## tetragonal HgAl2SiSb4 (#121)
DFT (r2SCAN) results
density: 5.36 g/cm^3
energy above the convex hull of competing phases: 59 meV atom⁻¹
energy of cohesion: 2.89 eV per atom

## triclinic Rb4Ge2Sb2OS7I2 (#1)
r²SCAN+rVV10 results
density: 3.71 g/cm^3
energy above the convex hull of competing phases: 46 meV atom⁻¹
energy of cohesion: 3.47 eV per atom

## trigonal Hg2Be9Te9 (#156)
DFT (r2SCAN) results
density: 5.59 g/cm^3
energy above the convex hull of competing phases: 39 meV atom⁻¹
energy of cohesion: 3.16 eV per atom

## trigonal CuBeSi3 (#156)
DFT (r2SCAN) results
density: 3.29 g/cm^3
energy above the convex hull of competing phases: 44 meV atom⁻¹
energy of cohesion: 4.35 eV per atom
DOS at the Fermi level: 0.11 per eV per atom